Formula, Symmetry, Theory, Remark, Highest-frequency Γ mode without LO–TO splitting [cm⁻¹]
Ta3Ag2, I4/mmm, PBEsol, without LO-TO splitting, 183
tetragonal MnFe₂MgN, "P4/mmm, #123", PBEsol, without LO-TO splitting, 591
V4Al23, P63/mmc, PBEsol, without LO-TO splitting, 420
TiGe2O6, P-31m, PBEsol, without LO-TO splitting, 742